First-principles data

compound & symmetry & system & functional & remark & result \\
\hline
In$_2$Co & Fddd, orthorhombic & -1.5% uniaxial strain along [001] & AM05 & - & density of states within about 0.4 eV of the Fermi energy 0.938 states/eV per atom \\
Ga$_5$Mn$_2$Sc & I4/mmm, tetragonal & spins ferromagnetic & DFT (PBEsol) & - & density of states within about 0.4 eV of the Fermi energy 0.427 states/eV per atom; electron spin polarization in an energy window around E$_F$ -12.97 %; largest local spin magnetic moment μ$_{spin}$ 2.189 μB \\
Al$_7$Mo$_6$ & R-3m, rhombohedral & +2% uniaxial strain along [0001] & hybrid DFT (HSE06) & - & density of states within about 0.4 eV of the Fermi energy 0.440 states/eV per atom \\
CoRu$_5$Nb$_2$Ta$_2$ & Cm, monoclinic & Cm order with 60% unlike pairs & DFT (PBEsol) & doubtful: it relaxed to a cell whose proportions differ from the given one's by over 8% & density of states within about 0.4 eV of the Fermi energy 0.646 states/eV per atom; ΔE relative to the Cm ordered structure (80% unlike pairs) -0.041 meV atom⁻¹ \\
Co6PdGe4 & P3m1 & - & vdW-DF2 & - & density of states within about 0.4 eV of the Fermi energy 1.010 states/eV per atom; electron spin polarization in an energy window around E$_F$ -36.03 %; largest local spin magnetic moment μ$_{spin}$ 1.326 μB \\
YB$_{12}$ & Fm-3m, cubic & - & DFT (PBEsol) & - & density of states within about 0.4 eV of the Fermi energy 0.076 states/eV per atom; G$_H$ 206.5 GPa; VRH-averaged elastic modulus E 474.3 GPa; C$_{11}$ 436.8 GPa; C$_{12}$ 118.8 GPa; C$_{44}$ 246.1 GPa \\
LuSe$_5$ & Cmcm, orthorhombic & at 4.5 GPa & vdW-DF-C09 & - & density of states within about 0.4 eV of the Fermi energy 0.428 states/eV per atom \\
InNi$_4$BaO$_7$ & F-43m, cubic & spins parallel & DFT (r2SCAN) & - & density of states within about 0.4 eV of the Fermi energy 0.529 states/eV per atom; electron spin polarization in an energy window around E$_F$ -99.95 %; largest local spin magnetic moment μ$_{spin}$ 1.691 μB \\
AgSbSe$_2$ & P4mm, tetragonal & - & PBEsol+D3(BJ) & - & density of states within about 0.4 eV of the Fermi energy 0.285 states/eV per atom \\
Mo$_3$SnSSe$_7$ & P3m1, trigonal & - & rVV10 & - & density of states within about 0.4 eV of the Fermi energy 0.227 states/eV per atom \\
ordered Hf$_3$Te$_{0.75}$S$_{0.25}$ & P1, triclinic & - & DFT (r2SCAN) & - & density of states within about 0.4 eV of the Fermi energy 0.610 states/eV per atom \\
BiSnIn & Pnma, orthorhombic & +1.5% biaxial strain in the (010) plane, other dimensions held & AM05 & - & density of states within about 0.4 eV of the Fermi energy 0.546 states/eV per atom \\
cubic intermetallic Ta$_{2}$CrFe & #225 & - & revTPSS & - & density of states within about 0.4 eV of the Fermi energy 0.586 states/eV per atom \\
Bi$_2$FeCoO$_8$ & Cmmm, orthorhombic & +1.5% biaxial strain in the (100) plane & DFT (r2SCAN) & - & density of states within about 0.4 eV of the Fermi energy 0.221 states/eV per atom; electron spin polarization in an energy window around E$_F$ -15.48 %; largest local spin magnetic moment μ$_{spin}$ 2.158 μB; energy relative to the unstrained structure 5.272 meV atom⁻¹; average in-plane stress (σ$_{xx}$ + σ$_{yy}$)/2 (tensile > 0) 5.081 GPa \\
YNi4B & P6/mmm & -0.5% biaxial strain in the (0001) plane & DFT (PBEsol) & - & density of states within about 0.4 eV of the Fermi energy 0.575 states/eV per atom; energy relative to the unstrained structure 0.606 meV atom⁻¹; average in-plane stress (σ$_{xx}$ + σ$_{yy}$)/2 (tensile > 0) -1.460 GPa \\
AlIr$_6$Sc$_5$ & Immm, orthorhombic & - & vdW-DF-cx & - & density of states within about 0.4 eV of the Fermi energy 0.276 states/eV per atom \\